{"compound": "HfSiO4", "space_group": "I41/amd", "system": "La on Hf's site next to Si on Hf's site, charge -1, atom: Si with 5 O at 1.72 to 1.84 Å, part of the defect", "method": "r2SCAN", "net Bader charge on Si in the ground state [e]": 3.21, "defect-induced change in the Bader charge on silicon [e]": 0.02}
{"compound": "ruthenium dioxide", "space_group": "P42/mnm", "system": "B bound to the Ru vacancy, B adjacent to 3 O, counting the cost of creating the vacancy, α-rhombohedral boron as B source, pure Ru as sink for the removed atom", "method": "r2SCAN", "remark": "not checked against measurements; run without spin, though r2SCAN would give the crystal moments", "dissolution energy neglecting zero-point vibrations [eV]": -1.12}
{"compound": "pristine Ru(0001)", "system": "band of the C-C stretch of CH bonded to two C and Ru (mixed with the bend of CH bonded to two C and Ru; the 5th highest in wavenumber of 5 such; one mode per cell) at the reacting site after the step RuCp2 → Ru(C5H5)* + C5H5*, in-plane cell area of 1.0 nm²", "method": "PBEsol", "remark": "such values missed their lab check in r2SCAN+rVV10; the product may have lower forms", "harmonic normal-mode frequency [1/cm]": 912}
{"compound": "c-silicon", "system": "nearest-neighbor C_i–Au_Si pair, M_tot = 1 μ_B at q = 0, M_tot = 0 μ_B at q = -1", "method": "HSE06", "remark": "the spin is unsure; the same atoms are lower as another defect; may be a broken-symmetry spin state; such barriers missed their lab check, and real ones can be far lower", "ΔEb for e⁻ capture (Marcus), initial charge state 0 [eV]": 0.57}
{"compound": "cyclic fragment cyclo[CH(SiH3)CHCHCHCH] adsorbed at the Mo/Si-terminated (110) facet of tetragonal MoSi2", "method": "detailed balance with unit sticking on optB88-vdW//rev-vdW-DF2", "remark": "the same calculation in rev-vdW-DF2 missed its lab check on binding energies; some starts fell apart, so it may be short-lived", "log10(k_des/s⁻¹) at 200 °C": -4.3, "log10(k_des/s⁻¹) at 300 °C": -0.1, "log10(k_des/s⁻¹) at 400 °C": 2.8}
{"compound": "clean Si(001)-2×1, strained by +1.5% in its plane", "system": "neutral Al atom on Si's site, 2.44 nm² cell", "method": "r2SCAN+rVV10", "remark": "this method missed its lab check; a bare dimer is flat rather than buckled in some state; includes a rearrangement of the surface; may include the trapping of the dopant's carrier; on this stretched face a flat dimer may be lower", "energy change on moving the atom from the ninth to the fourth layer, beneath a dimer row [eV]": -0.30}
{"compound": "β-Si3N4(0001) at surface densities of 6.0 F nm⁻² and 6.0 NH nm⁻²", "system": "etch step (*N)SiF3 + HF(g) → *NH + SiF4(g) (HF breaking the last Si-N back bond; once the site has reacted with 2 HF), simulation cell of 1.50 nm²", "method": "HSE06-D3(BJ)//r2SCAN+rVV10 with a CCSD(T) cluster correction", "remark": "r2SCAN+rVV10 missed its lab check on barriers", "Ea (from the adsorbed state) [eV]": 1.37, "transition state energy ETS referenced to the free reactants [eV]": 1.09, "energy barrier for the back reaction from the adsorbed product complex [eV]": 2.13}
{"compound": "non-crystalline In-Zn oxide of metal composition In:Zn = 1:3", "system": "O atom (bonded to 2 In and 2 Zn; 3.90 Å from the defect) at interstitial H (charge +1; as a hydroxyl; nearest metals Zn at 2.4 Å, Zn at 2.4 Å, Zn at 2.6 Å, Zn at 2.6 Å and In at 2.6 Å)", "method": "r2SCAN", "remark": "such values missed their lab check; a learned potential made the glass", "NQCC C_Q for ¹⁷O [MHz]": 0.40, "quadrupolar asymmetry parameter ηQ": 0.57}